According to HSE06, thorium neptunium oxide (ThNpO4) [Fd-3m] has a calculated min. direct gap of 3.17 eV. At the r²SCAN+rVV10 level, InVO2F4 [P2/c] shows a volumetric mass density of 4.47 g/cc, a signed distance to the hull of all other phases (positive above) of 42 meV/atom and a cohesive energy (E_coh) of 4.82 eV per atom.